## Si(100)-(2×1), with one H on each dimer atom, band of the C-H stretch of CH2 bonded to C and N (the lower in wavenumber of 2 such; 2 modes per cell) at the reacting site after the step Si-H* + Hf(NEtMe)4 → Si-Hf(NEtMe)3* + HNEtMe, 1.2 nm² cell
r2SCAN+rVV10 results
remark: not checked against measurements; this method's intensities are noisy on Si and Ge, and weak ones by twofold or more; the product may have lower forms
infrared intensity (per cell, field normal to the surface): 44 km/mol

## α-cristobalite SiO2(101) slab bearing 4.9 single silanols (≡Si-OH) per square nanometer of surface, band of the O-C stretch of CH3 bonded to O (mixed with the skeletal bend at Si bonded to C and three O; 2 modes per cell) at the reacting site after the step O-H* + Si(nPr)(OMe)3 → O-Si(nPr)(OMe)2* + MeOH, cell area 1.6 nm²
PBEsol results
remark: not checked against measurements; the product may have lower forms
infrared intensity (per cell, field normal to the surface): 180 km/mol